DFT results

With r2SCAN+U+rVV10, we obtain for Cs3VBr7 (P4/mbm) an average volume of cesium atoms by Bader partitioning of 39.4 Å^3, an average volume of vanadium atoms by Bader partitioning of 9.2 Å^3 and an average volume of bromine atoms by Bader partitioning of 38.8 Å^3.